Simulation summary

Formula & Symmetry & observed & Theory & Remark & Result \\
\hline
YAlN$_2$ & P3m1, #156 & - & PET-OMAD-S (machine-learned potential) & without LO-TO splitting & highest-frequency Γ mode without LO–TO splitting 698 cm-1 \\
CsCl-type CsBr & Pm-3m & longitudinal speed of sound = 2.478 km/s (CsCl type, single crystal, 298 K, Hill average of single-crystal constants, ultrasonic pulse), transverse speed of sound = 1.408 km/s (CsCl type, single crystal, 298 K, Hill average of single-crystal constants, ultrasonic pulse), Debye temperature = 149.5 K (CsCl structure, from elastic constants, near 0 K) & DFT (LDA) & - & longitudinal wave speed c$_L$ in a polycrystal 2.748 km/s; transverse sound velocity v$_t$ of the polycrystalline aggregate 1.570 km/s; elastic-constant Debye temperature T$_D$ 158.4 K \\